First-principles data

| crystal | space group | case | functional | remark | result | experiment |
|---|---|---|---|---|---|---|
| monoclinic ordered Hf0.5Zr0.5O2 | P21/c | - | PBEsol | - | volume 13 Å³ per atom | - |
| SnS2 | - | neutral S vacancy in a sheet, 36-atom cell, Sn-rich | PBEsol | doubtful: it includes the strain energy of another functional's geometry | defect formation energy 1.1 eV | - |
| PtNiGeSi | Pmn21 | Pb substituting for Pt, 1 in 8 | RPBE | - | density of states within about 0.4 eV of the Fermi level 0.355 states/eV per atom | - |
| (001)-oriented cubic indium arsenide surface | Pa-3 | slab thickness = 11.3 Å | MACE-MPA-0 (machine-learned potential) | - | surface energy 0.4 J/m² | InAs (F-43m): surface energy = 0.43 J/m² (single crystal, (110) face, indentation) |
| Ga2Al3Sb5 | Imm2 | neutral Sb vacancy (next to 1 Al and 3 Ga), 30-atom cell | r²SCAN | - | calculated gap between filled and empty levels 0.000 eV | - |
| orthorhombic PtNiAl2 | Pmn21 | - | PET-OMat-S (machine-learned potential) | - | volume 14 Å³ per atom | - |
| AlB2P3 | P3m1 | Zn substituting for Al, 1 in 4 | PBE+D3 | doubtful: it includes the strain energy of another functional's geometry | substitution energy 0.4 eV | - |
| CoNiPt6Si8 | Cm | - | PET-OMat-S (machine-learned potential) | - | shear modulus (Hill average) 68.84 GPa; Young's modulus (Hill average) 182.7 GPa; highest zone-centre vibration of the computed cell 435.5 cm⁻¹; energy of mixing from NiPt3Si4 and CoPt3Si4 in the Pm structure 0.442 meV/atom; Poisson's ratio (Hill average) 0.327; longitudinal speed of sound in a polycrystal 4.963 km/s | - |
| trigonal In2AlP3 | P-3m1 | neutral In vacancy, 24-atom host supercell | RPBE | - | density of states within about 0.4 eV of the Fermi level 0.542 states/eV per atom | - |
| 4H-ZnS | P63mc | Bi substituting for Zn (site 1 of 2), 1 in 16 | LDA | doubtful: the moment doesn't fit the electron count, so bands are partly filled on this k-mesh | net spin moment of the cell 0.882 μB; largest spin moment on one atom 0.428 μB | - |
| AlB2N3 | - | sheet | revPBE+D3(BJ) | - | ionization potential 5.3 eV | - |
| spinel cadmium chromite | Fd-3m | substitutional Ga on the Cd site, 1/4 substitution | vdW-DF | doubtful: it includes the strain energy of another functional's geometry | substitution energy 0.4 eV | - |